Calculated properties

* Ta₄W₃Ir intermetallic (Pmmm), Zr atom occupying a Ta lattice site (Zr_Ta) (next to 2 Ir and 6 W), 1 in 16: HSE06 density of states N(E) averaged over approximately EF ± 0.4 eV 0.431 states/eV per atom
* T′-phase lanthanum cuprate, Gd atom occupying a La lattice site (Gd_La), 1 in 10: r²SCAN density of states N(E) averaged over approximately EF ± 0.4 eV 0.136 states/eV per atom, spin polarisation near the Fermi level 9.63 %, net μ_spin per cell 6.455 μB, maximum local spin moment 6.916 μB
* La2Au4Ga3Si (C222), In substituting for Au (site 1 of 3), 1 in 12: PBEsol (remark: doubtful: it relaxed to a cell whose proportions differ from the given one's by over 8%) density of states N(E) averaged over approximately EF ± 0.4 eV 0.460 states/eV per atom
* CoAuCu4Sn6 (P-3m1): HISS density of states N(E) averaged over approximately EF ± 0.4 eV 0.291 states/eV per atom
* Ga₃B₂P₃Sb₂ (R3m): r²SCAN density of states N(E) averaged over approximately EF ± 0.4 eV 0.111 states/eV per atom
* WRhPtNi intermetallic (I-4m2), Zn atom occupying a Pt lattice site (Zn_Pt), 1 in 8: OFR2 density of states N(E) averaged over approximately EF ± 0.4 eV 0.702 states/eV per atom
* Zr₄MoIn₃ intermetallic (P4/mmm), neutral Mo on the Zr site (Mo_Zr) (12-fold site), 32-atom cell: HSE06 density of states N(E) averaged over approximately EF ± 0.4 eV 0.503 states/eV per atom
* Ba₂Mg₆Ge₃ (barium magnesium germanide) (P31m), Si atom occupying a Ge lattice site (Si_Ge), 1 in 9: r2SCAN+SOC density of states N(E) averaged over approximately EF ± 0.4 eV 0.357 states/eV per atom
* HfWSi (hafnium tungsten silicide) (Pnma), Ga atom occupying a W lattice site (Ga_W), 1 in 8: r²SCAN density of states N(E) averaged over approximately EF ± 0.4 eV 0.381 states/eV per atom
* La₇Zr intermetallic (Fm-3m), Lu atom occupying a La lattice site (Lu_La) (next to 12 La), 1 in 28: LDA density of states N(E) averaged over approximately EF ± 0.4 eV 1.628 states/eV per atom
* ScHfMo₄ intermetallic (F-43m), Nb atom occupying a Mo lattice site (Nb_Mo), 1 in 16: r²SCAN density of states N(E) averaged over approximately EF ± 0.4 eV 0.844 states/eV per atom
* ZrInSeS (R3m), Hf atom occupying a Zr lattice site (Hf_Zr), 1 in 7: HSE06 (remark: doubtful: the cells may differ in a second way, such as a distortion that only some of them made, so their differences needn't come from the stated change) density of states N(E) averaged over approximately EF ± 0.4 eV 0.354 states/eV per atom
* GdNiAl4Ge2 (R-3m): PBEsol density of states N(E) averaged over approximately EF ± 0.4 eV 0.282 states/eV per atom, maximum local spin moment 6.955 μB
* Ca₂BiO₄ (calcium bismuth oxide) (Fd-3m): r²SCAN density of states N(E) averaged over approximately EF ± 0.4 eV 0.347 states/eV per atom
* VWGeSi₃ (Amm2), Mo atom occupying a W lattice site (Mo_W), 1 in 6: PBEsol density of states N(E) averaged over approximately EF ± 0.4 eV 0.334 states/eV per atom
* Si₃C (P-1), P atom occupying a Si lattice site (P_Si) (site 5 of 6), 1 in 24: GFN1-xTB (tight binding) density of states N(E) averaged over approximately EF ± 0.4 eV 0.194 states/eV per atom
* V12Cr2FeRu (I4/mmm): SCAN density of states N(E) averaged over approximately EF ± 0.4 eV 1.073 states/eV per atom
* La₂Ir₄CuP₃ (lanthanum iridium copper phosphide) (P-4m2), Ca atom occupying a La lattice site (Ca_La), 1 in 6: r2SCAN-L density of states N(E) averaged over approximately EF ± 0.4 eV 0.375 states/eV per atom
* AgCu2GaS4 (Pmn21), Cd substituting for Ga, 1 in 4: r²SCAN density of states N(E) averaged over approximately EF ± 0.4 eV 0.666 states/eV per atom
* CaCr₂B₆ (calcium chromium boride) (Immm), neutral Cr vacancy (V_Cr), 27-atom cell: HSE06 density of states N(E) averaged over approximately EF ± 0.4 eV 0.246 states/eV per atom
* MoRu₄Al₃ intermetallic (I4/mmm), Ir atom occupying a Ru lattice site (Ir_Ru), 1 in 16: r²SCAN (remark: doubtful) density of states N(E) averaged over approximately EF ± 0.4 eV 0.347 states/eV per atom
* ScRu₂Ga₂ intermetallic (P4/mbm): r²SCAN density of states N(E) averaged over approximately EF ± 0.4 eV 0.373 states/eV per atom
* Hf2CSb (P63/mmc): PBEsol density of states N(E) averaged over approximately EF ± 0.4 eV 0.417 states/eV per atom
* SrAuAg intermetallic (Pnma), La atom occupying a Sr lattice site (La_Sr), 1 in 8: PBEsol density of states N(E) averaged over approximately EF ± 0.4 eV 0.414 states/eV per atom
* Ba₄In₂O (barium indium oxide) (P2₁/m): HSE06 density of states N(E) averaged over approximately EF ± 0.4 eV 0.615 states/eV per atom
* NbWS₂Se₂ (Cm), neutral Cu interstitial defect (Cuᵢ), 24-atom cell: optB88-vdW density of states N(E) averaged over approximately EF ± 0.4 eV 0.385 states/eV per atom
* Ti6IrBi (Pm-3), Cu substituting for Ir, 1 in 4: N12 density of states N(E) averaged over approximately EF ± 0.4 eV 1.249 states/eV per atom
* AuAgIn₄ intermetallic (P4/mmm): r2SCAN+SOC density of states N(E) averaged over approximately EF ± 0.4 eV 0.322 states/eV per atom
* SrCa3Au8Al4 (Imm2): PBEsol density of states N(E) averaged over approximately EF ± 0.4 eV 0.402 states/eV per atom, mixing energy relative to CaAu₂Al and SrAu₂Al in the P63/mmc structure 10.71 meV atom⁻¹
* Fe₇Pt₃Ni₂ intermetallic (P2/m): PBEsol density of states N(E) averaged over approximately EF ± 0.4 eV 0.967 states/eV per atom, spin polarisation near the Fermi level -32.60 %, maximum local spin moment 2.722 μB
* Zn7Ga3 (P-1), neutral Ga-on-Zn antisite (site 3 of 4), 30-atom cell: r2SCAN+SOC density of states N(E) averaged over approximately EF ± 0.4 eV 0.252 states/eV per atom
* SrNi₃Si₂ (strontium nickel silicide) (P6₃/mmc), neutral Si vacancy (V_Si), 36-atom cell: HSE12s density of states N(E) averaged over approximately EF ± 0.4 eV 0.368 states/eV per atom